Calculated properties

DFT-HSE06 predicts that AlIn7P2Sb6 (Pm) has a calculated bandgap of 0.00 eV.

DFT-HSE06 predicts that the neutral Se vacancy (site 3 of 5) in ZrPt3Se5Te3 (P3m1) (36-atom simulation cell, with respect to the elemental phases) (remark: doubtful: it includes the strain energy of another functional's geometry) has a formation enthalpy of 1.81 eV.

r2SCAN+SOC predicts that a neutral Sc-on-Sb antisite defect in Sc10Ga3Sb3 (P-62m) (32-site supercell) has an electronic density of states near the Fermi level (within about 0.4 eV) of 0.812 states/eV per atom.

DFT (LDA) gives Ca5ZnO6 (010) (C2/m) (5.0 Å thick film) (remark: doubtful: it includes the strain energy of another functional's geometry) a surface energy of 1.81 J/m².

DFT-HSE06 gives In at the Pb position (site 2 of 3) in Pb4Se3Te (Imm2) (1 of 16 replaced) a calculated energy gap between occupied and unoccupied states of 0.000 eV.

optPBE-vdW gives MgCd2S3 (010) (Cmc21) (7.1 Å thick film) an ionisation energy of 6.31 eV.

r2SCAN+D3(BJ)-ATM+SOC gives Ti3Ta (100) (Imm2) (4.2 Å thick film) a workfunction of 3.49 eV.

HSEsol gives Cr at the Ti position (site 4 of 5) in Hf2ZrTi5N8 (R3m) (6.67% Cr-doped) a total spin moment m_s of the cell of 2.765 μ_B and a maximum site-projected spin moment of 2.413 μ_B.

DFT-r2SCAN predicts that Sc substituting for V in HfVO4 (C2/m) (1 in 6) (remark: doubtful) has a calculated width of the largest electronic gap close to E_F of 1.618 eV.

HLE17 gives K2MnCl6 (Fm-3m) a calculated energy gap between occupied and unoccupied states of 0.843 eV.

rVV10 predicts that W2Mo3S4Se6 (Cm) has a formation energy per atom of -0.70 eV/atom.

DFT-r2SCAN predicts that a neutral V-on-Ir antisite in V6IrGa (Pm-3) (32-atom cell) has a mean outward NN displacement Δr around the defect of -0.013 Å and a maximum host-atom displacement Δr_max of 0.020 Å.

DFT-HSE06 predicts that the (100) surface of Mg5La6Ag (Cmmm) (8.2 Å film) has a calculated bandgap of 0.00 eV.

MS-PBEl gives NbAu4 (110) (I4/m) (13.5 Å thick film) an electronic density of states near the Fermi level (within about 0.2 eV) of 0.545 states/eV per atom.

DFT-PBEsol predicts that Au3CuIn (001) (P21/c) (8.3 Å thick film) has an average nearest-neighbor distance of 2.641 Å, a distance between the top and bottom atomic planes of the slab of 7.119 Å and a shortest interatomic distance of 2.546 Å.

DFT-PBEsol predicts that RbBrF2 (11-20) (R-3m) (4.6 Å thick film) has an electron affinity of 3.13 eV.

PET-OMat-S (machine-learned potential) gives HfTi3Mn2 (P4/mmm) a bulk elastic modulus of 124 GPa.

DFT-PBEsol gives Y3UBi4 (Pm-3m) a mass per unit volume of 9.157 g/cm3, an average nearest-neighbor distance of 3.121 Å, an a-axis length of 6.241 Å, an average bond length from U to its 6 closest atoms of 3.121 Å and an average bond length from Y to its 6 closest atoms of 3.121 Å.

DFT-r2SCAN predicts that a neutral Si-on-Sn antisite defect in SnGeSi12 (R3m) (56-atom simulation cell, with respect to the elemental phases) has a formation enthalpy of -0.75 eV.

MACE-MPA-0 (machine-learned potential) predicts that PdAg4Sn (C2/m) has a bulk elastic modulus of 81 GPa.

DFT-HSE06 gives La at the Sr position in Sr2PdIn2Sn4 (I4/mmm) (1 of 8 replaced) a substitutional energy of -0.69 eV.

DFT-r2SCAN predicts that a (101) film of V8Pt (about 11 Å thick ({310} on the underlying cubic axes)) has a workfunction of 3.77 eV.

DFT-PBEsol gives Hg at the Zn position (site 4 of 4) in Ir3Zn7 (P-1) (1 of 21 replaced) an electronic density of states near the Fermi level (within about 0.4 eV) of 0.303 states/eV per atom.

DFT-PBEsol gives the (001) surface of CaCoF4 (I41/a) (8.2 Å film) an ionisation energy of 5.14 eV.

r2SCAN+SOC gives Bi at the Sn position in ζ-Cu10Sn3 (P63/m) (1 of 6 replaced) (remark: doubtful: it includes the strain energy of another functional's geometry) a substitutional energy of 1.25 eV.

DFT-HSE06 predicts that a (001) film of Sr2Pd (about 10 Å thick, with Ca for the outermost Sr) has a calculated bandgap of 0.00 eV.

DFT-PBEsol predicts that Tl2CrFI3 (Immm) has an electronic density of states near the Fermi level (within about 0.4 eV) of 0.213 states/eV per atom, a spin polarization near the Fermi level of 91.03 % and a maximum site-projected spin moment of 3.213 μ_B.

HSE12 gives Nb8Sn (I4/mmm) a calculated bandgap of 0.00 eV.

DFT-PBEsol gives EuSnF7 (100) (P21) (11.8 Å thick film) a maximum site-projected spin moment of 5.964 μ_B.

DFT-r2SCAN predicts that wurtz-stannite Ag2HgGeS4 has an electron effective mass m* of 0.12 m_0.

rev-vdW-DF2 predicts that a two-dimensional crystal of Mg2VBr6 (C2/m) (1-layer slab) has an ionisation energy of 4.89 eV.

MACE-MPA-0 (machine-learned potential) predicts that neutral C at an interstitial site in Sr2MgIn7 (P-4m2) (30-atom simulation cell, with respect to the elemental phases) has a formation enthalpy of 2.88 eV.